Computed values

Task: estimate the r2SCAN result for tetragonal PbCeV₂O₈ (space group I-4m2, #119).
Answer: heat of formation -2.67 eV per atom

Q: What does r2SCAN+rVV10 give for trigonal ordered CsDySe₁.₅S₀.₅ (space group P3m1, #156) (remark: 4f levels left out)?
A: The E_hull is 4 meV per atom and the density ρ is 5.79 g/cm³.

Task: estimate the r2SCAN+rVV10 result for defect chalcopyrite HgIn₂Te₄ (space group I-4, #82).
Answer: C16 0.1 GPa

Q: What does r2SCAN+rVV10 shifted to the HSE06 gap give for tetragonal Rb₂NpBr₂Cl₄ (space group I4/mmm, #139)?
A: The zero-frequency electronic refractive index is 1.74, the electronic contribution to the dielectric constant is 3.03, the refractive index at 589 nm is 1.77, the long-wavelength Δn is 0.026, the birefringence at a wavelength of 589 nm is 0.031 and the Vd is 34.